1. PdSe2 in Pa-3: r2SCAN meta-GGA G 13 GPa, modulus of elasticity in tension 39 GPa
2. MnGdO4 in I41/amd, no. 141: r2SCAN meta-GGA mass density 5.67 g/cm³, energy relative to competing phases 35 meV atom⁻¹, cohesive energy of the solid 5.70 eV atom⁻¹
3. Ni3As2O8 in P21/c, no. 14: r2SCAN+U bulk modulus 104 GPa
4. ScCuBa2O4 in P4/mmm, no. 123: r2SCAN+U magnetic moment 0.00 μB/atom
5. LaAsO3 in P21/m: r2SCAN+rVV10 G 53 GPa, modulus of elasticity in tension 138 GPa
6. AlN in F-43m: r2SCAN meta-GGA bulk modulus 210 GPa; vs experiment: AlN (wurtzite, P63mc): bulk modulus 202 GPa
7. ThCsSe2 in P63/mmc, no. 194, (10-12)-oriented surface: r2SCAN+rVV10 γ_surf 0.57 J/m^2
8. Ni7MgS16 in R-3, no. 148: r2SCAN meta-GGA formation energy from the elements -0.50 eV atom⁻¹
9. PdNi8Mg2Pr in R-3m, no. 166, (11-26)-oriented surface: r2SCAN meta-GGA γ_surf 1.71 J/m^2
10. Co5Al6 in Immm, (101) surface, no spin: GGA-PBEsol work function Φ 4.30 eV
11. SrB4O7 in Pmn21, no. 31: the Bethe-Salpeter equation (on r2SCAN's bands) BSE binding energy of the lowest singlet exciton 1.299 eV, E(first bright exciton) − E(S1) 0.000 meV, energy of the first non-dark singlet exciton relative to the lowest singlet 0.000 meV, first bright exciton's total oscillator strength 0.63 per nm³, polarization-maximized oscillator strength of the lowest bright excitonic transition 1.9 per nm³, singlet–triplet energy gap ΔEST 92.4 meV
12. Cu2SiTeS2 in Cmc21, (100) surface: r2SCAN meta-GGA ionisation energy 4.89 eV
13. ScPm15Se8O48 in P1, no. 1: HSE06 hybrid DFT (remark: 4f levels left out) calculated energy gap including spin-orbit interaction 4.79 eV
14. Al9La5 in R-3m, no. 166: r2SCAN meta-GGA bulk modulus 65 GPa
15. Na4SiO4 in P-1, no. 2, Vac_{Si}[0] defect, Si-rich limit: r2SCAN meta-GGA formation energy E_f 13.94 eV
16. AgZn2InO4 in I-42m: r2SCAN meta-GGA bulk modulus 122 GPa